Q: What does MACE-MPA-0 (machine-learned potential) give for YNi4Cd (F-43m)?
A: The mean atomic volume is 14.6 Å3/atom.

Task: estimate the r²SCAN-L result for a neutral N vacancy in Zr2GaN (R3m) (28-atom cell).
Answer: near-Fermi-level density of states (DOS, window half-width ≈ 0.4 eV) 0.539 states/eV per atom

Task: estimate the r2SCAN result for magnesium incorporated on the gold sublattice in BiAuCa (Cmc2_1, #36) (1 of 8 replaced).
Answer: energy of substitution 0.70 eV

Q: What does PET-OMAD-S (machine-learned potential) give for the (110) surface of CuInSn (F-43m) (8.9 Å film)?
A: The surface energy is 0.68 J/m2.

Q: What does HSE06+D3 give for PdSnSe4 (C2/m)?
A: The length of lattice vector a is 11.64 Å, the b is 3.765 Å, the c-axis length is 6.440 Å, the volumetric mass density is 6.475 g/cm^3, the avg. NN distance r_NN is 2.537 Å and the interaxial angle β in the conventional cell is 100.5 °.

Task: estimate the MACE-MPA-0+D3(BJ) (machine-learned potential) result for SnHg2GeAsP3 (P1, #1).
Answer: compression modulus 71 GPa

Task: estimate the optB88-vdW result for the InAuZr(110) surface (F-43m, #216) (t_film = 20.4 Å) (remark: doubtful: it includes the strain energy of another functional's geometry).
Answer: surface energy 1.80 J/m2

Q: What does PET-OMAD-S (machine-learned potential) give for YSc2Hf3C6 (C2/m)?
A: The θ_D from the mean sound velocity is 520.1 K.

Task: estimate the r2SCAN result for bromine incorporated on the tellurium sublattice in La2NTe (Cccm, #66) (1 of 8 replaced).
Answer: near-Fermi-level density of states (DOS, window half-width ≈ 0.4 eV) 0.517 states/eV per atom

Q: What does MEAM (force field) give for CoTi4 (I4/m, #87) (remark: doubtful: it relaxed to a cell whose proportions differ from the given one's by over 8%)?
A: The elastic stiffness coefficient c44 is 71.66 GPa, the Poisson's ratio (Voigt–Reuss–Hill average) is 0.349, the aggregate compressional wave velocity V_P is 5.804 km/s, the transverse elastic wave velocity in the polycrystal is 2.795 km/s and the θ_D from the mean sound velocity is 375.7 K.

Task: estimate the r2SCAN result for the Mn5MoV4(110) surface (P4/mmm, #123) (t_film = 8.1 Å).
Answer: near-Fermi-level density of states (DOS, window half-width ≈ 0.2 eV) 0.793 states/eV per atom

Task: estimate the LDA result for a neutral zirconium vacancy defect in In5IrZr (P4/mmm, #123) (28-site supercell).
Answer: near-Fermi-level density of states (DOS, window half-width ≈ 0.4 eV) 0.374 states/eV per atom

Q: What does HSE06 give for the Ta4HfSi3(101) surface (I4/mcm, #140) (t_film = 11.3 Å)?
A: The electron work function is 4.09 eV.

Experiment gives ZnTe (F-43m) a band gap of 2.26 eV (298 K).
Q: What does HSE06 give for ZnTe (Pmmn, #59)?
A: The calculated E_g^dir is 2.100 eV.

Q: What does r²SCAN+rVV10 give for half-Heusler CoNbGe?
A: The calculated energy band gap is 1.33 eV.

Task: estimate the r2SCAN result for the SnCuAg2Te4(100) surface (I-42m, #121) (t_film = 12.2 Å).
Answer: surface energy 0.46 J/m2

Task: estimate the r2SCAN result for RhLa2CaO6 (R-3, #148).
Answer: net magnetization 0.10 μB/atom

Q: What does PET-MAD-S 1.6 (machine-learned potential) give for the ScBaAs(101) surface (P4/nmm, #129) (t_film = 15.9 Å)?
A: The surface energy is 0.85 J/m2.

Q: What does PBEsol give for the Zn2Ag2MgSr(11-20) surface (P-3m1, #164) (t_film = 9.0 Å) (remark: doubtful)?
A: The near-Fermi-level density of states (DOS, window half-width ≈ 0.2 eV) is 0.511 states/eV per atom.

Q: What does PBEsol give for HgAu3LiHf (Cm, #8)?
A: The transverse elastic wave velocity in the polycrystal is 1.401 km/s and the θ_D from the mean sound velocity is 180.4 K.

Task: estimate the optB86b-vdW+SOC result for iridium incorporated on the rhodium sublattice (site 1 of 5) in Ni3CoRh12 (P4/mmm, #123) (8.33% Ir-doped) (remark: doubtful).
Answer: M_tot per cell 7.901 μ_B

Task: estimate the r2SCAN result for Be2SrP2 (I4/mmm, #139).
Answer: reciprocal of the direction-averaged inverse hole effective mass 0.251 mₑ

Q: What does rev-vdW-DF2 give for the RhIrLa2B2N2(001) surface (P-4m2, #115) (t_film = 22.5 Å)?
A: The electron work function is 2.36 eV.

As measured, InCu2Mn (Fm-3m) has a saturation moment per atom of 1 μB.
Task: estimate the r²SCAN+rVV10 result for L21 InCu2Mn.
Answer: net magnetization 0.99 μB/atom